Simulation summary

DD-RSH-CAM gives Si on B's site in Mg3(BO3)2 (space group Pnnm) a (+1/-1) thermodynamic transition level above the valence band edge of 7.19 eV and a (+1/-1) thermodynamic transition level below the conduction band edge of 2.51 eV.

r2SCAN with HSE06 band edges predicts that a fluorine vacancy in VNaO2F2 (space group No. 4) (2a site at (0.36, 0.5, 0.24)) (remark: further charges may be stable) has a (+1/0) thermodynamic transition level above the valence band edge of 2.50 eV and a (+1/0) thermodynamic transition level below the conduction band edge of 1.36 eV.

HSE06 predicts that an aluminum-for-magnesium substitution in SnMg6O8 (space group No. 225) (remark: further charges may be stable; The perfect crystal gains by a distortion that a defect or a carrier set off in another calculation, so it is probably unstable at 0 K, and these numbers are for the undistorted form) has a (+1/0) thermodynamic transition level above the valence band edge of 5.52 eV and a (+1/0) thermodynamic transition level below the conduction band edge of 0.05 eV.

r2SCAN with HSE06 band edges predicts that hydrogen at an interstitial site in CuAu-ordered copper aluminium disulphide has a (+1/-1) thermodynamic transition level above the valence band edge of 1.10 eV and a (+1/-1) thermodynamic transition level below the conduction band edge of 1.65 eV.

HSE06 gives Al on Ti's site in LiTiF5 (space group C2/c) (remark: further charges may be stable) a (0/-1) thermodynamic transition level above the valence band edge of 1.80 eV and a (0/-1) thermodynamic transition level below the conduction band edge of 4.57 eV.

HSE06 predicts that N on O's site in Sn3GeO8 (space group Immm) (site 4h at 0 0.2 0.5) has a (+3/+2) thermodynamic transition level above the valence band edge of 0.29 eV, a (+3/+2) thermodynamic transition level below the conduction band edge of 2.60 eV, a (0/-1) thermodynamic transition level above the valence band edge of 2.24 eV and a (0/-1) thermodynamic transition level below the conduction band edge of 0.66 eV.

r2SCAN+rVV10 with HSE06 band edges gives a nitrogen-for-selenium substitution in ordered GeSe0.5S0.5 (space group No. 26) (remark: further charges may be stable) a (0/-1) thermodynamic transition level above the valence band edge of 0.27 eV and a (0/-1) thermodynamic transition level below the conduction band edge of 1.28 eV.

HSE06 gives hydrogen at an interstitial site in ordered In0.5Al0.5P (space group No. 115) a (+1/-1) thermodynamic transition level above the valence band edge of 1.31 eV and a (+1/-1) thermodynamic transition level below the conduction band edge of 0.96 eV.

HSE06 gives O vacancy in hexagonal La2O3 (space group P-3m1) (site 2d at 1/3 2/3 0.65) (remark: further charges may be stable) a (+2/+1) thermodynamic transition level above the valence band edge of 3.84 eV, a (+2/+1) thermodynamic transition level below the conduction band edge of 1.44 eV, a (+1/0) thermodynamic transition level above the valence band edge of 4.45 eV and a (+1/0) thermodynamic transition level below the conduction band edge of 0.82 eV.

r2SCAN with HSE06 band edges gives an oxygen vacancy in BiLaO4 (space group No. 15) (8f site, fractional coordinates 0.16, 0.29, 0.66) (remark: further charges may be stable) a (+2/+1) thermodynamic transition level above the valence band edge of 1.28 eV, a (+2/+1) thermodynamic transition level below the conduction band edge of 1.17 eV, a (+1/0) thermodynamic transition level above the valence band edge of 1.38 eV and a (+1/0) thermodynamic transition level below the conduction band edge of 1.07 eV.

r2SCAN gives a magnesium–vacancy defect pair (Mg(B)–V(B)) in h-boron nitride (space group No. 194) (remark: Mg_B–v_B(-2) may not be converged; Mg_B–v_B(-3) may not be converged; Mg_B–v_B can rearrange into a lower defect) a (-2/-3) thermodynamic transition level above the valence band edge of 4.13 eV.

HSE06 gives a tellurium-on-aluminum antisite defect in Al3AgAs2Te2 (space group No. 115) (Wyckoff 2f, x = 0.5, y = 0.5, z = 0.28) a (+1/0) thermodynamic transition level above the valence band edge of 0.33 eV, a (+1/0) thermodynamic transition level below the conduction band edge of 1.20 eV, a (0/-1) thermodynamic transition level above the valence band edge of 0.44 eV, a (0/-1) thermodynamic transition level below the conduction band edge of 1.10 eV, a (-1/-2) thermodynamic transition level above the valence band edge of 1.38 eV and a (-1/-2) thermodynamic transition level below the conduction band edge of 0.16 eV.

HSE06 gives Ga on Sr's site in SrGaTaO5 (space group C2/c) a (+1/-1) thermodynamic transition level above the valence band edge of 3.39 eV and a (+1/-1) thermodynamic transition level below the conduction band edge of 1.83 eV.

r2SCAN with HSE06 band edges gives Li on Mg's site in Mg2SiO4 (space group Fd-3m) (remark: further charges may be stable) a (0/-1) thermodynamic transition level above the valence band edge of 1.87 eV and a (0/-1) thermodynamic transition level below the conduction band edge of 5.11 eV.

HSE06 predicts that a copper-for-beryllium substitution in BeCN2 (space group No. 119) has a (0/-1) thermodynamic transition level above the valence band edge of 1.60 eV and a (0/-1) thermodynamic transition level below the conduction band edge of 3.41 eV.

HSE06 predicts that Ge on S's site in Ag2BeGeS4 (space group I-4) has a (+2/+1) thermodynamic transition level above the valence band edge of 0.21 eV, a (+2/+1) thermodynamic transition level below the conduction band edge of 2.45 eV, a (+1/0) thermodynamic transition level above the valence band edge of 0.88 eV, a (+1/0) thermodynamic transition level below the conduction band edge of 1.78 eV, a (0/-1) thermodynamic transition level above the valence band edge of 1.69 eV and a (0/-1) thermodynamic transition level below the conduction band edge of 0.97 eV.